[a mean-field microkinetic model on rev-vdW-DF2 (worse than guessing on published processes)] AB-type thermal ALD of Rh on the Rh(111) surface (A = Rh(hfac)(CO)2, B = (CH3)2NNH2), doses: 10 Pa for 2 s then 100 Pa for 10 s, with 5 s purges, hfac: hexafluoroacetylacetonate (remark: this model missed its lab check; the model has no sink for the precursor's carbon, so any that stays limits growth; self-limited growth, with solid C favoured): net Rh gain per ALD cycle at a substrate temperature of 200 °C = 0.47 atoms/nm²